Q: What does r2SCAN give for diffusion of the interstitial B along the (112)[1-10] symmetric tilt grain boundary in θ-CuAl2 (remark: not checked against measurements)?
A: The defect segregation energy with respect to bulk CuAl2 (negative = bound) is 0.00 eV.

Q: What does r2SCAN give for orthorhombic platinum silicide (PtSi) (Pnma, No. 62) (MnP-type, b < a < c, (101)[010] shear, all other stress components relaxed) (remark: in r2SCAN the structure is unstable, or nearly so, even before it's strained)?
A: The relative change in shear-plane spacing at 1.4% shear strain is 0.0 %, the relative change in shear-plane spacing at 3.5% shear strain is 0.0 %, the relative change in shear-plane spacing at 7% shear strain is 0.0 %, the relative change in shear-plane spacing at 10.5% shear strain is 0.0 %, the relative change in shear-plane spacing at 12.2% shear strain is 0.1 % and the relative change in shear-plane spacing at 14% shear strain is 0.5 %.

Task: estimate the HSE06 result for the (C_O–In_Hf) defect complex in monoclinic HfO2 (P21/c, No. 14) (charge 0, spin 1/2, on the O site with 3 Hf at a mean 2.08 Å, about C1 symmetry, nucleus: O with 2 Hf at 1.98 to 2.05 Å and 1 In at 2.16 Å, 2.78 Å from the atom with the most spin).
Answer: ¹⁷O isotropic hyperfine coupling constant -13.0 MHz, ¹⁷O dipolar hyperfine coupling T (A∥ = a_iso + 2T) -2.76 MHz, ¹⁷O nuclear quadrupole coupling e²Qq/h -1.04 MHz, asymmetry parameter η 0.53, integrated spin magnetization in the atom's Voronoi volume 0.019 electrons and l = 0 projected spin population in the atom's PAW sphere 0.002 electrons

Q: What does r2SCAN on r2SCAN+rVV10 geometries give for a surface C atom (bonded to 3 H, and to C of the adsorbate; 1.6 Å below the adsorbate-free surface's top heavy atom) beside reacted 3-hexyne (turned into C7H13 (with CH3 from the slab, on Si)) on a-SiO2 capped with 2.1 trimethylsiloxy and 2.1 OH groups per nm² (θ = 0.69 nm⁻²) (remark: one small patch, and a learned potential made the glass; the surface is metastable, as it has a lower form; other products may be lower)?
A: The ground-state Bader charge of C is 0.02 e and the Q_Bader of C (final state, incl. core-hole charge) is -1.13 e.